According to r²SCAN+D3(BJ), AlSbSe (P21/m) (on the lattice of AlAsSe) has a ⟨d_NN⟩ of 2.475 Å and a ⟨d_NN⟩ (Sb site, 3-fold coordination) of 2.750 Å.
According to r2SCAN, orthorhombic Ag2SnSe3 (Cmc21, no. 36) ((001) biaxial strain, ε_∥ = -4.5%, ε_⊥ = 0) has a ⟨d_NN⟩ of 2.511 Å, a minimum first-shell coordination distance d_min of Ag of 2.535 Å and a maximum first-shell bond length around silver of 2.676 Å.
According to HSE06+D3, monoclinic Sc2BiSbSe6 (Cm, no. 8) (+4.5% shear deformation between [001] and [010]) has a ⟨d_NN⟩ of 2.687 Å, a minimum first-shell coordination distance d_min of Sc of 2.615 Å and a maximum first-shell bond length around scandium of 2.885 Å.
At the PBEsol level, Ca2GaSe4 (P21/c) (on the lattice of Ba2GaSe4) shows a ⟨d_NN⟩ of 2.557 Å and a mean first-shell distance at the Ca site of 3.337 Å.
According to r2SCAN, tetragonal WPd8 (I4/mmm, no. 139) (+1.2% shear deformation between [100] and [001]) has a ⟨d_NN⟩ of 2.695 Å, a minimum first-shell coordination distance d_min of W of 2.710 Å and a maximum first-shell bond length around tungsten of 2.737 Å.
At the PBEsol level, cubic CoNi3Se4 (P-43m, no. 215) ((110) biaxial strain, ε_∥ = -1.5%, ε_⊥ = 0) shows a ⟨d_NN⟩ of 2.281 Å, a minimum first-shell coordination distance d_min of Se of 2.271 Å and a maximum first-shell bond length around selenium of 2.344 Å.
According to r2SCAN, hexagonal Ba5Ga6 (P-6m2, no. 187) (lattice parameters set to Ba5Al6 values) has a ⟨d_NN⟩ of 3.156 Å and a mean first-shell distance at the Ga site of 3.196 Å.
At the r2SCAN level, tetragonal CaLiGa3 (I-4m2, no. 119) (lattice parameters set to CaZnGa3 values) shows a ⟨d_NN⟩ of 2.655 Å and a ⟨d_NN⟩ (Li site, 4-fold coordination) of 2.568 Å.
According to HSE06, orthorhombic Ba2CdAs2 (Ibam, no. 72) (+3% shear deformation between [001] and [010]) has a ⟨d_NN⟩ of 2.990 Å, a minimum first-shell coordination distance d_min of Cd of 2.748 Å and a maximum first-shell bond length around cadmium of 2.778 Å.
At the r2SCAN level, rhombohedral CuGeNS (R3m, no. 160) (remark: doubtful: two programs disagree under PBEsol) shows a ⟨d_NN⟩ of 1.822 Å, a c of 19.03 Å and a mean first-shell distance at the Ge site of 1.640 Å.
At the r2SCAN level, orthorhombic copper zinc germanium sulfide (Ama2, no. 40) (lattice parameters set to Cu2ZnSnS4 values) shows a ⟨d_NN⟩ of 2.287 Å and a ⟨d_NN⟩ (Ge site, 4-fold coordination) of 2.343 Å.
At the HSE06+D3 level, 3R-molybdenum disulfide (R3m, no. 160) (+4.5% shear deformation between [11-20] and [0001]) shows a ⟨d_NN⟩ of 2.379 Å, a minimum first-shell coordination distance d_min of S of 2.379 Å and a maximum first-shell bond length around sulfur of 2.383 Å.
At the r2SCAN level, hexagonal Ba5Ga5Sn (P-6m2, no. 187) ((0001) biaxial strain, ε_∥ = +3.6%, ε_⊥ = 0) shows a ⟨d_NN⟩ of 3.159 Å, a minimum first-shell coordination distance d_min of Ba of 3.551 Å and a maximum first-shell bond length around barium of 4.592 Å.
At the HSE06 level, orthorhombic ordered Sn0.1Ge0.1Si0.8 (Imm2, no. 44) (+2% strain along [001], no Poisson relaxation) shows a ⟨d_NN⟩ of 2.405 Å, a minimum first-shell coordination distance d_min of Ge of 2.422 Å and a maximum first-shell bond length around germanium of 2.424 Å.
According to PBEsol, trigonal zinc arsenide (P-3m1, no. 164) (lattice parameters set to Zn3Sb2 values) has a ⟨d_NN⟩ of 2.670 Å and a ⟨d_NN⟩ (As site, 7-fold coordination) of 2.770 Å.
According to PBEsol, cubic AuGeSb (P213, no. 198) (lattice parameters set to AuSnSb values) has a ⟨d_NN⟩ of 2.717 Å and a ⟨d_NN⟩ (Ge site, 4-fold coordination) of 2.711 Å.